RPBE on r2SCAN geometries run on hexagonal TaN in P-62m, solute Mo atoms, rich limits set by the pure elements or spontaneous vacancies, ignoring other compounds (remark: the same calculation in r2SCAN missed its lab check; may not be converged with the cell's size; this route is in doubt) finished: equilibrium activation energy of diffusion by Ta vacancies, from its most stable site (Ta-rich) = 5.97 eV, equilibrium activation energy of diffusion by Ta vacancies, from its most stable site (N-rich) = 4.00 eV
TASK on r2SCAN+rVV10 geometries run on 2H-MoTe2 (P63/mmc) with a substitutional Ta_Mo density of 5.4×10²⁰ cm⁻³ (4.17% of the Mo sublattice), bulk layered crystal, periodic array of neutral dopants, at the undoped r2SCAN+rVV10 lattice, no spin-orbit coupling (remark: the same calculation in HSE06 missed its lab check) finished: computed change in the band gap (undoped host with as many holes in jellium) = 0.003 eV
RPBE on r2SCAN geometries run on ScAl in Pm-3m, Ag migration by the vacancy mechanism, on Sc's site, paired with a vacancy of Sc, rich limits set by the pure elements or spontaneous vacancies, ignoring other compounds (remark: the same calculation in r2SCAN missed its lab check; the whole cell distorts, so it may depend on the cell's size; an upper bound; diffusion in real samples may be far faster) finished: activation energy of diffusion with equilibrium vacancies (Sc-rich) = 2.33 eV, activation energy of diffusion with equilibrium vacancies (Al-rich) = 1.46 eV
HSE run on ordered Hf0.5Zr0.5O2 in Pc, W–N complex (W_Hf–N_O), polar orthorhombic phase, Hf and Zr in alternate (001) planes, charge 0, spin 1/2, on the O site with 2 Hf and 1 Zr at a mean 2.11 Å, about C1 symmetry, nucleus: O with 1 Hf at 2.02 Å and 2 Zr at 2.03 to 2.14 Å, 2.77 Å from the atom with the most spin finished: principal ¹⁷O hyperfine value (smallest in size) = -18.6 MHz, principal ¹⁷O hyperfine value (middle in size) = -18.8 MHz, principal ¹⁷O hyperfine value (largest in size) = -26.0 MHz, core-polarization part of the isotropic ¹⁷O hyperfine coupling = 1.39 MHz
r2SCAN+rVV10//rev-vdW-DF2 run on cyclo[C(CHCH3)CHCHCHCH](ads) + O(ads) → cyclo[C(CHCH2)CHCHCHCH](ads) + OH(ads) on Rh(100) (remark: the same calculation in rev-vdW-DF2 missed its lab check; a lower path, on which other bonds change too, may exist) finished: activation barrier from the separately adsorbed reactants = 1.11 eV
HSE run on Si on Ga's site with added H near the interface of amorphous Al2O3 on β-Ga2O3(-201), 2.3 Å into the β-Ga2O3 from interface 1 (remark: one site in one model; its depth differs with its charge; not checked against measurements) finished: passivation reaction energy (negative if exothermic) exchanging atoms with H2 molecules (Fermi level at mid-gap of β-Ga2O3) = -0.99 eV
PBEsol ΔSCF on r2SCAN+rVV10 geometries run on a-Ta2O5 functionalized with OH at 4.7 groups/nm², Si atom (in ClH2Si; bonded to 2 H and Cl, and to O of the surface) of reacted SiH2Cl2 (split into ClH2Si (on O) and Cl (on Ta)), coverage 0.79 per nm² (remark: not checked against measurements; one small patch, and a learned potential made the glass; the surface is metastable, as it has a lower form; other products may be lower) finished: core-level Si 2p3/2 binding-energy shift (relative to Si bonded to 2 H and 2 Cl in gaseous SiH2Cl2) = -2.16 eV
r2SCAN+rVV10 run on hydroxylated monoclinic HfO2(001), with 7.6 bridging OH per nm², N atom (bonded to 2 C and Hf, and to Hf of the surface) of intact adsorbed HfCp(NMe2)3, coverage 0.95 per nm² (remark: partly dissociated, with a bond stretched by over 18%; at best metastable, as a reacted form is lower) finished: shortest bond length N-C = 1.47 Å, longest bond length N-C = 1.48 Å, bond length N-Hf = 2.25 Å, bond length N-Hf (to the surface) = 2.34 Å, height above the adsorbate-free surface's top heavy atom = 1.2 Å
r²SCAN run on Cl at the Σ5 (210)/[001] symmetric tilt GB in body-centred cubic W, one solute atom per 0.90 nm² (remark: only its sign was checked against measurements; the fracture surfaces are metastable) finished: Rice-Wang change in the work of separation per solute atom (negative if embrittling) (solute left where the cleavage finds it) = -4.42 eV, change in the work of separation per area (solute left where the cleavage finds it) = -0.79 J/m²
RPBE run on Ca impurity at the Σ5 (310)[001] symmetric tilt grain boundary in face-centered cubic Cu, one solute atom per 0.81 nm² (remark: the same calculation in r2SCAN missed its lab check) finished: segregation energy from a substitutional site in bulk Cu (negative if bound) (most stable site) = -1.85 eV
HSE run on alpha-Al2O3 in R-3c, Ca on Al's site next to interstitial Cu, in its lowest form at each charge (remark: not checked against measurements) finished: transition level above valence band (+1/0) = 3.15 eV, pressure coefficient of the transition level's height above the valence band (+1/0) = -8 meV/GPa, pressure coefficient of the transition level's depth below the conduction band (+1/0) = 60 meV/GPa
r²SCAN run on Nb in Im-3m, cleavage on the (211) plane, cut between atomic planes 1.35 Å apart (remark: r2SCAN probably overstates the clean faces' magnetism) finished: rigid separation energy (at a rigid opening of 1.4 Å) = 3.042 J/m², rigid separation energy (at a rigid opening of 1.9 Å) = 3.932 J/m², rigid separation energy (at a rigid opening of 2.6 Å) = 4.670 J/m², rigid separation energy (at a rigid opening of 3.6 Å) = 5.111 J/m², rigid separation energy (rigidly separated, far apart) = 5.324 J/m²